## film of trigonal platinum diselenide (0001) on orthorhombic silver thioarsenate (010)
r²SCAN+rVV10 results
shortest distance across: 2.83 Å
interface dipole: -0.354 eV

## film of fcc copper(100) on tetragonal Sr4P2O(001)
r²SCAN+rVV10 results
shortest distance across: 2.36 Å
interface dipole: 2.37 eV

## Pnma PtSi(011) on P3121 B2O3(01-11)
r²SCAN+rVV10 results
shortest distance across: 1.67 Å
interface dipole: 0.936 eV

## film of hexagonal tungsten carbide (10-10) on olivine-type beryllium aluminate (010), lattice match 2
r²SCAN+rVV10 results
shortest distance across: 1.47 Å
interface dipole: 1.27 eV